Calculated properties

InGaZnO4 (amorphous), Zn atom (bonded to 5 O; 3.75 Å from the defect) at interstitial H (charge -1; as a hydroxyl; nearest metals Zn at 2.3 Å, Zn at 2.5 Å, Ga at 2.6 Å, Zn at 2.6 Å and Ga at 2.7 Å); HSE06 on r2SCAN geometries (remark: such values missed their lab check; a learned potential made the glass; metals trap two of the electrons, and in HSE06 such forms are almost never as stable as charge +1); quadrupole coupling C_Q of ⁶⁷Zn: -15.4 MHz
amorphous SiO2 surface bearing 4.1 OH groups per nm², reaction O-H* + Ru(tmm)(CO)3 → O-Ru(CO)3(tmm·H)* (Ru(tmm)(CO)3 = tricarbonyl(trimethylenemethane)ruthenium) at a full inhibitor layer of HCOOH (bound by HCOOH + OH* → CHO2* + H2O; 4.1 per nm²), less one molecule per cell,, cell footprint 1.45 nm²; ωB97M-V//r2SCAN+rVV10 (remark: not checked against measurements; one patch of a glass that a learned potential made; the slab has a lower form); transition-state energy (relative to the separated reactants): 0.68 eV; activation barrier (from the adsorbed state): 1.32 eV; shift of the transition-state energy by the inhibitor (inhibited less uninhibited surface, each at its best site): 0.55 eV; reaction energy (from the separated reactants to the adsorbed products): -0.32 eV